{"compound": "antiperovskite Cr₃PtN", "method": "vdW-DF3-opt1", "remark": "not the ground state; doubtful", "density of states within about 0.4 eV of the Fermi energy [states/eV per atom]": 1.256}
{"compound": "Ca3Al2Si2", "space_group": "C2/m", "system": "In substituting for Al, 1 in 10", "method": "r2SCAN+D3(BJ)-ATM", "density of states within about 0.4 eV of the Fermi energy [states/eV per atom]": 0.278}